Relaxed structures from a DFT study of these cases:
- an O vacancy with added F near the interface of amorphous Hf0.5Zr0.5O2 on amorphous SiO2
- an O vacancy near the interface of amorphous Hf0.5Zr0.5O2 on amorphous SiO2

They can include metastable forms and reference structures, such as a clean host or a free molecule. Learned potentials proposed many of the starting structures, and made any amorphous part.

A periodic cell (FHf20O150Si35Zr20, net moment 1 μB), relaxed in r2SCAN:
226
Lattice="11 0 0 0 11 0 0 0 24.4819" pbc="T T T"
O 6.994 3.711 0.124
Si 7.958 2.393 0.212
Hf 7.967 7.357 0.164
Zr 3.227 10.741 0.241
O 0.683 8.677 0.46
O 1.155 3.279 0.565
O 6.989 1.26 0.93
Hf 4.275 7.593 0.921
O 9.276 2.805 1.1
Zr 10.575 4.666 1.154
O 1.533 0.247 1.296
O 6.192 8.009 1.263
Hf 10.744 10.292 1.293
O 9.002 8.738 1.387
O 8.663 5.865 1.509
Zr 7.24 10.097 1.489
O 3.943 0.855 1.88
O 3.328 9.229 1.924
O 9.036 0.168 2.002
Zr 2.2 2.112 2.089
O 0.619 5.911 2.309
O 4.193 3.336 2.499
O 3.415 6.693 2.505
Hf 5.656 1.932 2.716
O 5.821 10.791 2.937
O 0.216 1.577 3.015
O 7.371 2.991 2.997
O 0.205 9.093 2.965
Hf 9.266 1.916 3.128
O 9.803 4.146 3.238
Hf 7.859 4.968 3.216
Hf 1.658 7.64 3.293
O 7.542 9.143 3.323
Zr 9.331 8.251 3.431
O 1.67 3.567 3.451
Zr 3.695 10.448 3.542
O 5.937 5.466 3.633
Zr 3.943 5.016 3.676
O 2.556 1.026 3.964
O 8.331 6.633 4.34
O 8.21 0.613 4.389
Zr 0.368 5.006 4.39
O 10.934 7.119 4.484
O 2.721 8.766 4.571
O 5.376 1.675 4.665
O 2.191 6.001 4.66
Zr 6.688 10.121 4.889
Hf 1.145 2.017 5.036
O 10.02 2.373 5.224
O 9.284 9.077 5.341
O 4.685 10.171 5.258
O 3.906 3.879 5.375
O 7.623 4.398 5.438
O 6.165 8.168 5.485
O 4.476 6.296 5.632
O 0.325 0.184 5.673
Zr 6.533 6.208 5.73
O 1.288 3.893 5.885
Zr 9.246 0.352 6.106
O 10.179 5.308 6.11
Hf 4.155 8.367 6.201
Zr 9.859 7.328 6.327
Hf 4.493 2.193 6.389
Zr 9.038 3.636 6.623
Hf 2.794 5.165 6.642
O 2.471 1.64 6.653
O 7.333 10.645 6.74
O 8.056 6.758 7.116
O 8.434 1.817 7.23
O 0.549 8.031 7.186
Zr 0.921 10.086 7.212
O 2.861 9.703 7.395
O 4.923 0.561 7.59
O 5.974 2.89 7.633
O 3.229 7.007 7.555
O 9.88 10.307 7.792
O 5.145 8.738 7.942
O 3.487 3.69 7.988
O 0.065 3.022 8.123
O 1.309 5.508 8.088
O 5.872 5.748 8.149
Zr 6.812 0.979 8.301
Zr 1.893 2.247 8.581
O 8.824 4.223 8.573
O 0.993 0.425 8.707
Hf 1.727 7.41 8.879
Hf 7.83 6.024 9.02
Hf 4.072 10.325 9.017
Hf 5.174 4.003 9.298
Zr 10.88 4.636 9.302
O 9.838 6.519 9.254
Hf 4.953 7.362 9.388
O 3.393 1.242 9.587
O 0.486 8.938 9.646
O 8.491 1.143 9.729
O 3.24 8.496 9.73
O 6.108 10.429 9.661
Zr 10.181 10.828 9.772
O 6.973 7.595 9.858
O 3.879 5.776 10.004
O 6.031 2.198 10.117
O 6.922 4.625 10.279
O 1.467 3.577 10.38
O 1.152 6.287 10.584
Hf 8.025 2.909 10.677
O 9.11 9.309 10.717
Zr 10.447 7.69 10.943
O 9.88 3.733 11.002
O 10.973 1.003 11.112
O 4.064 3.608 11.053
Zr 7.092 9.343 11.074
O 5.149 8.278 11.388
O 3.945 10.55 11.388
Hf 4.247 1.636 11.467
Hf 2.733 5.049 11.546
O 8.966 6.659 11.923
Hf 0.337 2.683 11.982
O 7.314 10.898 12.212
Si 4.217 9.253 12.314
O 2.457 1.934 12.428
O 7.919 2.397 12.55
O 0.347 7.983 12.64
O 5.455 1.594 13.002
Si 7.006 1.179 13.146
O 1.288 4.375 13.065
O 7.293 8.177 13.125
O 2.954 8.635 13.134
O 3.749 5.703 13.151
Si 8.416 6.998 13.381
O 5.232 9.658 13.552
O 0.373 1.882 13.82
Si 1.918 1.462 13.91
O 2.21 10.908 14.049
O 9.936 4.489 14.07
O 7.73 5.762 14.168
Si 0.11 7.691 14.196
Si 6.184 8.59 14.298
O 9.503 7.649 14.411
Si 0.5 4.738 14.464
Si 2.346 9.378 14.464
O 7.372 0.752 14.647
Si 4.42 5.935 14.594
O 5.42 7.224 14.627
O 0.741 6.305 14.714
O 2.74 2.264 15.036
Si 8.639 4.718 15.023
O 0.904 8.854 14.972
O 5.202 4.59 15.142
O 7.977 3.234 15.209
O 7.027 9.274 15.492
O 3.343 9.238 15.732
O 3.361 6.252 15.809
O 0.683 4 15.889
Si 7.557 10.783 15.889
O 9.077 10.888 16.437
O 9.042 5.334 16.463
Si 3.145 1.974 16.572
Si 5.274 3.887 16.603
O 4.697 2.386 16.693
O 2.751 0.47 16.934
O 0.055 1.569 16.901
O 6.655 0.252 17.137
F 6.772 3.793 17.079
Si 0.688 3.048 17.198
Si 3.171 9.949 17.176
Si 3.834 6.252 17.363
Si 9.832 0.744 17.587
O 2.255 2.893 17.558
O 4.969 7.384 17.614
O 4.499 4.81 17.677
Si 8.72 5.753 17.996
O 7.352 6.568 18.045
O 4.529 9.984 17.973
O 2.139 9.158 18.118
Si 6 10.418 18.334
O 8.95 1.889 18.364
O 2.645 6.571 18.393
O 10.925 3.615 18.512
O 9.918 6.669 18.581
Si 6.22 7.517 18.636
O 6.791 9.037 18.65
O 10.267 10.697 18.75
O 8.522 4.462 18.944
Si 9.488 3.201 19.166
Si 2.326 7.955 19.187
O 5.894 0.345 19.628
O 0.933 7.762 19.907
Si 10.406 7.306 19.98
O 5.768 7.079 20.135
Si 9.759 10.271 20.231
O 3.465 8.316 20.301
O 9.593 8.667 20.331
O 8.319 10.894 20.584
Si 6.896 0.586 20.847
O 9.541 2.925 20.777
O 7.053 2.174 21.006
O 10.276 6.213 21.178
Si 4.598 7.531 21.17
O 10.831 10.88 21.282
Si 8.264 2.909 21.78
O 3.856 6.253 21.823
O 7.746 4.383 22.177
O 6.217 10.982 22.174
O 5.304 8.501 22.29
Si 0.362 0.321 22.73
O 0.933 1.857 22.708
Si 10.569 6.58 22.738
O 0.965 7.471 22.665
O 5.135 4.216 22.832
O 2.528 4.097 22.887
Si 3.803 5.132 23.007
O 1.657 10.259 23.032
Si 6.04 9.7 23.11
O 8.497 2.09 23.177
Si 6.612 4.647 23.317
O 9.354 7.455 23.284
Si 1.904 2.794 23.63
Si 1.526 8.643 23.596
O 6.661 6.184 23.725
O 10.71 5.33 23.774
O 10.365 0.029 23.935
O 7.419 9.308 23.872
O 3.106 8.579 23.967
O 3.03 1.787 24.233
O 3.838 5.914 24.414
O 5.178 10.189 24.416

A periodic cell (FHf20O150Si35Zr20, charge +1), relaxed in r2SCAN:
226
Lattice="11 0 0 0 11 0 0 0 24.4819" pbc="T T T"
O 6.985 3.72 0.137
Hf 7.965 7.366 0.147
Si 7.946 2.4 0.239
Zr 3.21 10.744 0.258
O 0.679 8.667 0.444
O 1.146 3.289 0.56
Hf 4.271 7.594 0.93
O 6.978 1.269 0.96
O 9.27 2.822 1.111
Zr 10.578 4.686 1.157
O 1.51 0.259 1.305
O 6.189 8.007 1.26
Hf 10.731 10.281 1.26
O 8.998 8.746 1.381
O 8.659 5.873 1.49
Zr 7.236 10.105 1.496
O 3.933 0.859 1.888
O 3.304 9.23 1.94
O 9.049 0.182 2
Zr 2.2 2.133 2.087
O 0.61 5.939 2.317
O 4.193 3.341 2.49
O 3.406 6.7 2.512
Hf 5.654 1.939 2.716
O 5.811 10.8 2.945
O 0.226 1.649 3.031
O 7.368 3.004 2.999
O 0.202 9.108 2.953
Hf 9.267 1.937 3.127
O 9.796 4.174 3.242
Hf 7.847 4.982 3.192
Hf 1.661 7.667 3.293
O 7.54 9.161 3.324
O 1.708 3.619 3.45
Zr 9.332 8.271 3.425
O 5.922 5.475 3.628
Zr 3.682 10.464 3.551
Zr 3.915 5.012 3.667
O 2.557 1.053 3.97
O 8.315 6.65 4.322
O 8.208 0.633 4.389
Zr 0.359 5.039 4.389
O 10.927 7.148 4.491
O 2.703 8.79 4.593
O 5.382 1.692 4.672
O 2.183 6.029 4.672
Zr 6.684 10.146 4.888
Hf 1.137 2.054 5.022
O 10.005 2.403 5.233
O 9.277 9.098 5.339
O 4.681 10.187 5.262
O 3.898 3.908 5.386
O 7.606 4.417 5.433
O 6.17 8.198 5.495
O 0.312 0.22 5.645
O 4.474 6.324 5.641
Zr 6.526 6.235 5.688
O 1.274 3.918 5.891
Zr 9.237 0.393 6.109
O 10.168 5.336 6.109
Hf 4.158 8.386 6.209
Zr 9.845 7.357 6.322
Hf 4.49 2.219 6.379
O 2.468 1.664 6.649
Zr 9.018 3.675 6.615
Hf 2.782 5.198 6.643
O 7.332 10.675 6.744
O 8.046 6.758 7.117
O 8.429 1.851 7.245
O 0.529 8.056 7.207
Zr 0.924 10.107 7.158
O 2.857 9.714 7.385
O 4.912 0.589 7.58
O 5.962 2.922 7.638
O 3.232 7.026 7.579
O 9.894 10.323 7.778
O 3.468 3.733 8.004
O 5.138 8.77 7.961
O 1.284 5.543 8.091
O 0.064 3.038 8.166
O 5.832 5.784 8.205
Zr 6.8 1.004 8.291
Zr 1.889 2.263 8.558
O 8.822 4.258 8.574
O 1.021 0.416 8.677
Hf 1.722 7.438 8.885
Hf 7.808 6.051 9.026
Hf 4.039 10.363 9.003
Hf 5.165 4.026 9.294
Zr 10.869 4.671 9.318
O 9.803 6.538 9.348
Hf 4.946 7.401 9.407
O 3.391 1.291 9.581
O 8.471 1.122 9.739
O 3.228 8.536 9.743
O 0.478 8.95 9.693
O 6.076 10.483 9.665
Zr 10.203 10.823 9.752
O 6.978 7.639 9.879
O 6.016 2.226 10.123
O 3.835 5.842 10.085
O 6.919 4.644 10.287
O 1.47 3.632 10.424
O 1.143 6.297 10.585
Hf 8.023 2.922 10.652
O 9.131 9.344 10.77
O 4.04 3.635 11.036
O 9.87 3.748 11.008
Zr 10.472 7.702 10.995
Zr 7.108 9.43 11.042
O 10.999 1.028 11.063
O 5.162 8.35 11.389
O 3.887 10.601 11.373
Hf 4.244 1.672 11.458
Hf 2.691 5.044 11.536
Hf 0.323 2.69 11.973
O 8.987 6.763 12.064
Si 4.196 9.307 12.279
O 7.265 10.938 12.281
O 2.444 1.99 12.441
O 7.899 2.444 12.529
O 0.469 7.884 12.678
O 5.427 1.669 13.022
O 1.06 4.447 13.121
O 7.232 8.348 13.099
O 2.984 8.607 13.115
Si 6.981 1.257 13.163
O 3.889 5.509 13.222
Si 8.457 7.324 13.447
O 5.145 9.77 13.555
O 0.342 1.859 13.805
Si 1.888 1.447 13.893
O 2.174 10.883 14.011
O 9.61 4.287 14.227
Si 0.089 7.752 14.222
O 9.521 8.151 14.347
Si 6.138 8.741 14.274
O 7.803 6.223 14.417
Si 2.405 9.368 14.447
Si 0.204 4.691 14.504
Si 4.548 5.981 14.567
O 5.397 7.33 14.614
O 7.371 0.966 14.712
O 6.942 3.905 14.841
O 0.277 6.27 14.827
O 2.712 2.224 15.035
O 1.041 8.752 15.036
Si 8.356 4.869 15.06
O 5.768 4.628 15.429
O 6.979 9.419 15.462
O 3.434 9.271 15.7
O 0.566 3.972 15.905
O 3.61 5.916 15.873
Si 7.547 10.905 15.896
O 9.07 10.95 16.436
Si 3.103 1.955 16.566
O 8.827 5.093 16.577
O 4.671 2.353 16.665
Si 5.466 3.7 16.901
O 2.754 0.451 16.976
O 0.083 1.548 16.951
O 6.66 0.316 17.176
Si 0.667 3.049 17.224
Si 3.212 9.927 17.167
F 6.88 3.333 17.416
O 2.256 2.931 17.529
Si 3.99 6.134 17.456
Si 9.855 0.723 17.625
O 5.045 7.338 17.615
O 4.717 4.732 17.858
O 4.567 9.958 17.969
Si 8.7 5.657 18.099
O 7.363 6.512 18.149
O 2.194 9.059 18.053
Si 6.028 10.42 18.345
O 9.005 1.858 18.445
O 2.74 6.475 18.385
O 10.946 3.604 18.566
O 9.936 6.584 18.561
O 6.843 9.038 18.615
Si 6.267 7.529 18.68
O 10.272 10.626 18.738
O 8.544 4.412 19.102
Si 2.371 7.882 19.15
Si 9.54 3.159 19.266
O 5.905 0.309 19.66
O 0.97 7.659 19.832
Si 10.438 7.24 19.957
O 5.787 7.117 20.169
Si 9.777 10.217 20.233
O 3.473 8.29 20.276
O 9.643 8.608 20.311
O 8.327 10.814 20.595
Si 6.929 0.559 20.865
O 9.614 2.873 20.869
O 7.122 2.146 20.98
O 10.3 6.173 21.174
Si 4.598 7.545 21.195
O 10.852 10.855 21.263
Si 8.292 2.88 21.818
O 3.864 6.26 21.835
O 6.232 0.006 22.202
O 7.763 4.356 22.192
O 5.284 8.536 22.3
O 0.962 7.492 22.632
Si 0.374 0.317 22.713
O 0.943 1.853 22.698
Si 10.574 6.586 22.729
O 5.143 4.215 22.822
O 2.536 4.098 22.89
Si 3.812 5.129 23.016
O 1.67 10.262 23.031
Si 6.031 9.721 23.131
O 8.475 2.058 23.214
Si 6.62 4.644 23.316
O 9.348 7.457 23.257
Si 1.901 2.797 23.63
Si 1.53 8.643 23.585
O 6.671 6.187 23.7
O 10.726 5.353 23.781
O 10.363 0.021 23.906
O 7.413 9.318 23.88
O 3.106 8.574 23.973
O 3.021 1.793 24.25
O 3.855 5.91 24.424
O 5.169 10.204 24.437

A periodic cell (FHf20O150Si35Zr20, charge +1), relaxed in r2SCAN:
226
Lattice="11 0 0 0 11 0 0 0 24.4819" pbc="T T T"
O 6.968 3.687 0.043
Hf 7.974 7.351 0.12
Si 7.928 2.372 0.165
Zr 3.23 10.732 0.24
O 0.688 8.669 0.476
O 1.126 3.255 0.58
O 6.973 1.258 0.934
Hf 4.27 7.579 0.917
O 9.239 2.8 1.067
Zr 10.54 4.653 1.133
O 6.188 7.984 1.227
O 1.53 0.227 1.307
Hf 10.729 10.28 1.291
O 8.999 8.726 1.387
O 8.645 5.855 1.495
Zr 7.227 10.09 1.482
O 3.927 0.858 1.894
O 3.346 9.232 1.928
O 9.016 0.157 2.006
Zr 2.173 2.082 2.09
O 0.595 5.881 2.323
O 4.145 3.344 2.529
O 3.396 6.689 2.506
Hf 5.629 1.936 2.716
O 5.812 10.798 2.947
O 0.183 1.553 2.993
O 7.342 3.003 2.992
O 0.194 9.091 2.977
Hf 9.225 1.912 3.113
O 9.773 4.129 3.23
Hf 7.849 4.975 3.205
Hf 1.647 7.636 3.303
O 7.52 9.129 3.318
Zr 9.318 8.254 3.431
O 1.577 3.499 3.521
Zr 3.69 10.441 3.548
O 5.935 5.492 3.644
Zr 3.962 5.045 3.685
O 2.517 0.999 3.968
O 8.332 6.627 4.345
O 8.194 0.617 4.396
Zr 0.327 5.008 4.379
O 10.926 7.124 4.494
O 2.731 8.75 4.573
O 5.346 1.694 4.667
O 2.177 5.981 4.655
Zr 6.685 10.119 4.889
Hf 1.119 1.981 5.054
O 10.008 2.372 5.228
O 4.683 10.18 5.27
O 3.875 3.884 5.381
O 9.251 9.075 5.354
O 7.608 4.4 5.451
O 6.165 8.175 5.512
O 4.473 6.303 5.644
O 0.305 0.162 5.691
Zr 6.54 6.213 5.747
O 1.288 3.896 5.891
Zr 9.228 0.352 6.121
O 10.178 5.3 6.108
Hf 4.158 8.386 6.219
Zr 9.855 7.335 6.334
Hf 4.481 2.208 6.399
Zr 9.023 3.641 6.638
O 2.456 1.646 6.667
Hf 2.809 5.195 6.652
O 7.316 10.661 6.749
O 8.06 6.747 7.133
O 0.539 8.056 7.193
O 8.432 1.823 7.252
Zr 0.905 10.11 7.263
O 2.847 9.72 7.413
O 4.912 0.572 7.6
O 3.243 7.022 7.578
O 5.961 2.898 7.653
O 9.865 10.331 7.824
O 3.483 3.713 7.997
O 5.135 8.767 7.97
O 0.084 3.065 8.058
O 1.299 5.527 8.053
O 5.868 5.765 8.182
Zr 6.802 0.993 8.315
Zr 1.904 2.264 8.603
O 8.83 4.239 8.59
O 0.975 0.461 8.761
Hf 1.716 7.422 8.873
Hf 4.063 10.339 9.04
Hf 7.826 6.044 9.059
O 9.85 6.541 9.238
Hf 5.162 4.029 9.328
Zr 10.879 4.653 9.305
Hf 4.934 7.382 9.413
O 3.413 1.28 9.591
O 3.218 8.514 9.742
O 0.478 8.947 9.666
O 6.1 10.466 9.688
O 8.477 1.149 9.755
Zr 10.163 10.838 9.818
O 6.957 7.629 9.865
O 3.863 5.792 10.03
O 6.02 2.223 10.144
O 6.92 4.638 10.3
O 1.448 3.566 10.384
O 1.138 6.254 10.529
Hf 8.029 2.922 10.7
O 9.114 9.312 10.768
Zr 10.438 7.674 10.942
O 9.89 3.737 11.007
O 4.051 3.641 11.094
Zr 7.084 9.367 11.09
O 10.922 0.984 11.202
O 5.122 8.326 11.396
O 3.937 10.594 11.398
Hf 4.28 1.667 11.483
Hf 2.702 5.08 11.576
O 8.899 6.635 11.829
Hf 0.34 2.684 12.015
Si 4.197 9.299 12.334
O 7.329 10.875 12.3
O 2.457 1.936 12.419
O 7.931 2.392 12.561
O 0.417 7.678 12.624
O 5.478 1.609 13.034
O 1.21 4.408 13.111
O 3.696 5.815 13.146
O 7.233 8.143 13.066
O 2.906 8.712 13.126
Si 7.031 1.186 13.195
Si 8.368 6.969 13.298
O 5.212 9.694 13.577
Si 1.979 1.514 13.937
O 0.439 1.959 13.892
O 7.739 5.72 14.089
O 2.172 10.955 14.147
Si 0.063 7.576 14.183
O 9.861 4.243 14.263
O 9.45 7.66 14.291
Si 6.204 8.632 14.28
Si 2.244 9.397 14.46
Si 0.429 4.633 14.562
Si 4.402 6.021 14.584
O 7.401 0.843 14.728
O 5.403 7.306 14.674
O 0.567 6.212 14.869
O 0.792 8.834 14.864
O 2.92 2.324 14.968
O 5.221 4.693 15.016
Si 8.527 4.689 15.075
O 7.486 3.491 15.405
O 7.14 9.308 15.406
O 3.348 6.273 15.807
O 3.149 9.196 15.774
Si 7.7 10.781 15.885
Si 6.009 3.746 16.044
O 0.779 3.904 15.975
O 9.263 10.904 16.322
Si 3.552 2.089 16.432
O 5.116 2.449 16.392
O 9.009 5.429 16.438
O 3.312 0.581 16.882
O 0.385 1.401 16.966
Si 3.309 10.013 17.149
O 6.89 0.105 17.242
Si 0.948 2.92 17.247
F 6.383 4.415 17.423
Si 3.726 6.215 17.386
Si 10.042 0.644 17.542
O 2.575 2.885 17.493
O 5.163 6.925 17.695
O 4.756 9.623 17.67
O 3.978 4.682 17.863
Si 8.918 5.719 18.027
O 2.606 6.977 18.235
O 9.183 1.828 18.269
O 2.267 9.579 18.302
Si 6.088 10.214 18.308
O 7.608 6.51 18.425
O 10.18 6.606 18.54
O 0.236 3.403 18.625
O 10.33 10.564 18.715
O 8.816 4.347 18.849
Si 6.311 7.313 18.8
O 6.822 8.851 18.754
Si 9.721 3.077 19.163
Si 2.368 8.236 19.217
O 5.803 0.16 19.577
O 0.983 7.975 19.941
Si 10.518 7.316 19.956
Si 9.748 10.197 20.19
O 5.745 6.963 20.272
O 3.544 8.406 20.333
O 9.572 8.593 20.299
O 8.284 10.818 20.436
Si 6.857 0.492 20.747
O 9.579 2.793 20.765
O 7.054 2.078 20.885
O 10.4 6.207 21.145
Si 4.573 7.526 21.238
O 10.764 10.843 21.285
Si 8.245 2.81 21.702
O 3.737 6.295 21.867
O 7.726 4.294 22.073
O 6.234 10.93 22.121
O 5.299 8.463 22.371
Si 0.333 0.3 22.717
O 0.915 1.836 22.707
Si 10.601 6.57 22.719
O 0.997 7.454 22.688
O 5.119 4.249 22.751
O 2.509 4.085 22.916
Si 3.778 5.13 23.008
O 1.639 10.248 23.027
O 8.443 2.023 23.13
Si 6.046 9.697 23.115
Si 6.619 4.622 23.222
O 9.377 7.445 23.25
Si 1.877 2.777 23.637
O 6.734 6.154 23.64
Si 1.526 8.642 23.607
O 10.707 5.317 23.763
O 10.354 0.018 23.942
O 7.429 9.314 23.878
O 3.108 8.591 23.98
O 3.005 1.777 24.253
O 3.871 5.888 24.43
O 5.194 10.229 24.415

A periodic cell (FHf20O150Si35Zr20, charge -1), relaxed in r2SCAN:
226
Lattice="11 0 0 0 11 0 0 0 24.4819" pbc="T T T"
Si 7.989 2.4 0.129
O 7.005 3.702 0.053
Hf 7.954 7.37 0.122
Zr 3.198 10.783 0.252
O 0.655 8.688 0.434
O 1.134 3.341 0.597
O 7.031 1.275 0.906
Hf 4.251 7.635 0.908
O 9.28 2.832 1.067
Zr 10.545 4.729 1.117
O 6.17 8.01 1.233
Hf 10.725 10.293 1.243
O 1.495 0.286 1.309
O 8.998 8.753 1.387
O 8.638 5.886 1.482
Zr 7.254 10.136 1.486
O 3.928 0.89 1.891
O 3.304 9.273 1.937
O 9.063 0.193 2.02
Zr 2.196 2.169 2.096
O 0.579 5.974 2.308
O 4.198 3.368 2.48
O 3.392 6.735 2.506
Hf 5.66 1.966 2.706
O 5.822 10.837 2.937
O 0.227 1.703 3.047
O 7.368 3.028 2.984
O 0.198 9.133 2.956
Hf 9.261 1.967 3.108
O 9.784 4.195 3.223
Hf 7.83 5.011 3.192
Hf 1.653 7.693 3.299
O 7.533 9.178 3.32
O 1.735 3.669 3.445
Zr 9.329 8.298 3.438
Zr 3.684 10.501 3.548
O 5.905 5.493 3.624
Zr 3.893 5.035 3.66
O 2.545 1.079 3.979
O 8.305 6.671 4.319
O 8.205 0.662 4.389
Zr 0.341 5.069 4.372
O 10.918 7.178 4.505
O 2.707 8.824 4.582
O 5.359 1.736 4.659
O 2.17 6.061 4.667
Zr 6.691 10.165 4.888
Hf 1.122 2.083 5.034
O 9.988 2.434 5.237
O 4.687 10.22 5.255
O 3.887 3.932 5.385
O 7.586 4.439 5.425
O 9.248 9.112 5.36
O 6.16 8.22 5.496
O 4.462 6.353 5.645
O 0.297 0.254 5.663
Zr 6.511 6.255 5.705
O 1.258 3.949 5.87
Zr 9.219 0.431 6.127
O 10.146 5.36 6.091
Hf 4.144 8.425 6.21
Hf 4.473 2.245 6.392
Zr 9.826 7.371 6.355
Zr 8.997 3.707 6.62
Hf 2.768 5.218 6.643
O 2.445 1.692 6.668
O 7.313 10.713 6.746
O 8.02 6.767 7.13
O 0.518 8.118 7.199
Zr 0.917 10.17 7.196
O 8.405 1.888 7.253
O 2.85 9.768 7.369
O 4.891 0.617 7.595
O 3.212 7.054 7.572
O 5.936 2.946 7.653
O 9.883 10.382 7.803
O 3.451 3.754 8.008
O 1.26 5.558 8.042
O 5.114 8.808 7.954
O 0.06 3.056 8.139
O 5.827 5.788 8.22
Zr 6.778 1.042 8.319
Zr 1.881 2.291 8.602
O 8.815 4.296 8.569
O 1.018 0.442 8.747
Hf 1.67 7.453 8.861
Hf 4.036 10.392 9.03
Hf 7.806 6.081 9.081
O 9.838 6.595 9.216
Hf 5.13 4.05 9.345
Zr 10.851 4.671 9.308
Hf 4.895 7.409 9.376
O 3.399 1.341 9.612
O 3.172 8.56 9.702
O 0.446 8.955 9.728
O 6.069 10.509 9.675
O 8.445 1.153 9.755
O 6.925 7.687 9.818
Zr 10.171 10.828 9.809
O 5.992 2.257 10.143
O 3.804 5.837 10.062
O 6.902 4.658 10.301
O 1.425 3.612 10.431
O 1.096 6.268 10.504
Hf 7.994 2.928 10.708
O 9.096 9.318 10.782
O 9.846 3.752 11.004
Zr 10.421 7.663 10.975
O 10.908 1.013 11.146
O 4.019 3.686 11.132
Zr 7.064 9.404 11.066
O 5.088 8.345 11.323
O 3.894 10.62 11.359
Hf 4.19 1.706 11.526
Hf 2.622 5.122 11.557
O 8.827 6.593 11.732
Hf 0.293 2.707 12.04
Si 4.152 9.301 12.26
O 7.331 10.888 12.306
O 2.38 1.952 12.474
O 7.885 2.421 12.569
O 0.428 7.468 12.648
O 5.447 1.585 13.018
O 7.197 8.129 12.973
O 2.859 8.688 13.011
Si 7.007 1.196 13.197
O 0.936 4.364 13.241
O 3.462 5.89 13.183
Si 8.304 6.924 13.212
O 5.178 9.677 13.493
O 0.299 1.869 13.863
Si 1.838 1.432 13.964
O 7.637 5.687 13.989
O 2.012 10.857 14.035
Si 0.026 7.456 14.205
O 9.41 7.632 14.165
Si 6.165 8.607 14.195
Si 2.225 9.324 14.384
Si 4.317 6.008 14.55
O 5.381 7.255 14.538
O 7.41 0.894 14.729
O 9.625 4.227 14.685
Si 0.24 4.542 14.759
O 5.031 4.568 14.78
O 0.822 8.695 14.854
O 2.799 2.132 15.029
O 0.423 6.137 15.027
Si 8.284 4.92 15.288
O 7.105 9.31 15.292
O 3.273 9.169 15.595
Si 7.732 10.748 15.813
O 7.199 3.899 15.941
O 3.523 6.298 15.951
O 0.744 3.788 16.089
Si 5.584 3.849 16.141
O 9.306 10.746 16.193
O 4.999 2.352 16.347
O 8.637 6.079 16.372
Si 3.444 1.918 16.5
O 0.428 1.236 16.806
O 3.271 0.395 16.956
Si 3.433 9.819 17.063
O 6.974 0.051 17.195
Si 0.916 2.735 17.349
Si 10.049 0.591 17.394
O 4.931 4.643 17.409
Si 4.241 6.112 17.405
O 2.545 2.751 17.547
O 4.903 9.556 17.601
O 5.519 7.067 17.669
O 9.104 1.769 17.946
Si 9.022 5.964 17.948
O 2.435 9.083 18.095
O 9.614 4.529 18.169
Si 6.219 10.148 18.272
O 10.133 7.041 18.436
O 3.155 6.507 18.539
O 10.313 10.584 18.655
O 0.174 2.911 18.751
O 7.055 8.844 18.77
Si 9.422 3.079 18.937
O 7.732 6.277 18.854
Si 6.529 7.309 18.908
F 7.771 3.386 19.054
Si 2.61 7.903 19.192
O 5.884 0.099 19.526
Si 10.623 7.4 19.929
O 1.201 7.647 19.861
Si 9.832 10.327 20.173
O 5.839 7.05 20.35
O 3.626 8.409 20.374
O 9.886 8.741 20.454
O 8.336 10.844 20.483
O 9.472 2.83 20.627
Si 6.865 0.445 20.754
O 6.931 2.002 21.071
O 10.358 6.263 21.084
O 10.833 0.062 21.221
Si 4.629 7.523 21.293
Si 8.207 2.837 21.62
O 3.775 6.271 21.851
O 7.666 4.312 22.039
O 6.175 10.782 22.052
O 5.281 8.372 22.535
O 0.947 7.536 22.628
Si 0.327 0.395 22.699
Si 10.561 6.62 22.66
O 0.902 1.921 22.754
O 5.101 4.236 22.831
O 2.497 4.14 22.925
Si 3.781 5.152 23.028
O 1.622 10.318 23.019
O 8.522 2.112 23.099
Si 6.619 4.619 23.231
O 9.326 7.465 23.224
Si 6.02 9.672 23.162
Si 1.496 8.7 23.566
Si 1.874 2.845 23.662
O 10.706 5.39 23.739
O 6.727 6.15 23.666
O 10.332 0.043 23.9
O 7.424 9.352 23.915
O 3.067 8.646 23.978
O 2.999 1.843 24.28
O 3.845 5.943 24.434
O 5.166 10.259 24.433
